First-principles data

When the (010) facet of Na2TlAs in P2_1/m (9.1 Å film) is calculated with r2SCAN+D4, the calculated smallest direct gap is 0.583 eV.

When the (100) facet of Ag2SnTe3 in Cmc2_1 (6.7 Å film) is calculated with HISS, the calculated smallest direct gap is 2.028 eV.

When HCdOF in Pmn2_1 is calculated with LDA, the calculated smallest direct gap is 1.708 eV.

When the (100) facet of RbCa2Cl5 in Immm (4.2 Å film) is calculated with HSE, the calculated smallest direct gap is 5.917 eV.

We ran HSE on Rb2CuTaS4 in Fddd and found that its calculated smallest direct gap is 3.587 eV.

We ran HSE on the (11-20) facet of SrCaNCl in R3m (3.7 Å film) and found that its calculated smallest direct gap is 1.672 eV.

We ran HSE on In2Ga3As3Sb2 in Imm2 and found that its calculated smallest direct gap is 0.206 eV.

We ran HSE on the (010) facet of CdSiN2 in Pna2_1 (13.3 Å film) and found that its calculated smallest direct gap is 2.992 eV.

We ran HSE on Ba4SiGe in R-3m and found that its calculated smallest direct gap is 0.373 eV.

We ran HISS on the (110) facet of antifluorite magnesium germanide (11.2 Å film) and found that its calculated smallest direct gap is 0.841 eV. Experimentally, bulk Mg2Ge (antifluorite, Fm-3m) has a smallest direct gap of 1.64 eV (E0 transition at k = 0, tentative assignment, electroreflectance).

We ran LDA on the (010) surface of MgY2Te4 in C2/m (4.3 Å film) and found that its calculated smallest direct gap is 1.955 eV.

We ran r²SCAN on an atomically thin sheet of PtSnMoS6 in P312 (3 layers) and found that its calculated smallest direct gap is 0.261 eV.

When AgSnInSe3 in Cmcm is calculated with HISS, the calculated smallest direct gap is 1.604 eV and the directionally averaged hole effective mass (harmonic mean) is 0.422 mₑ.

We ran HSE on the (11-20) surface of MgCuAs in P3m1 (8.2 Å film) and found that its calculated smallest direct gap is 0.651 eV.

When MnAlSi in I4mm is calculated with rVV10, the calculated smallest direct gap is 0.766 eV.

We ran HSE on the (11-20) facet of In4P3As in R3m (6.3 Å film) and found that its calculated smallest direct gap is 1.495 eV.